reaction Al(MeCp)I* → AlI* + (MeCp)* on Al/Sc-terminated Al3Sc(111) by harmonic transition-state theory on RPBE//rev-vdW-DF2 → lg(k<sub>rev</sub>/s⁻¹) at 300 °C, site-normalised, unit coverages 6.1
Co–Ge pair (neutral atoms, isolated), lowest state found, head-on (180° c.m. scattering), c.m. energies by scalar-relativistic MP2 (remark: not checked against measurements; less sure, as one determinant describes the pair poorly) → classical turning point at 100 eV 0.991 angstrom